First-principles data

r2SCAN with independent particles and HSE06's gap gives Sb5O7I (Pnn2) an Abbe value of 15.7, a polarization-dependent absorption edge shift of 0.12 eV, an electronic contribution to the relative permittivity at the independent-particle level of 4.50, a maximum theoretical power conversion efficiency (PCE) of a solar absorber layer 500 nm thick of 0.6 % and an α at λ = 589 nm of 0.00 per μm.
r2SCAN with independent particles and HSE06's gap predicts that α-PbO2-type magnesium dihydride has an Abbe value of 24.6, a polarization-dependent absorption edge shift of 0.49 eV, an electronic contribution to the relative permittivity at the independent-particle level of 3.50, a maximum theoretical power conversion efficiency (PCE) of a solar absorber layer 500 nm thick of 0.0 % and an α at λ = 589 nm of 0.00 per μm.